GGA-PBEsol run on Al2CS (R3m) finished: calculated energy band gap = 0.8 eV
HSE06@PBE run on AlIn2N3, slab model of the (100) surface, thickness: approx. 10 Å, indexing: ordered cell, substitution: Sb for outermost In finished: ionization potential (IP) = 5.6 eV